Calculated properties

| Formula | Symmetry | System | Method | Result |
|---|---|---|---|---|
| VPbN2 | R-3m | under 4 GPa | DFT (PBEsol) | calculated band gap 0.00 eV |
| Al10MnTa | P312 | - | PET-OMat-S (machine-learned potential) | lowest optical phonon at the zone centre (negative if imaginary) 123.2 cm⁻¹ |